First-principles data

free-standing (111) slab of polar orthorhombic (Pca21) HfO2 with 5 cation layers, polar axis: c, surface substitution: one O by 2 F, substitutions per face: 1, cell area: 45 Å² by r2SCAN+rVV10 (remark: not checked against measurements; the k-mesh can miss a band edge) => ionization potential (IP) on the positive-polarization side 5.86 eV, IP (P⁻ surface) 8.20 eV, EA of the positively polarized surface 2.75 eV, electron affinity (EA) on the face with negative polarisation charge 5.09 eV, theoretical electronic band gap (counting any surface states) 3.1 eV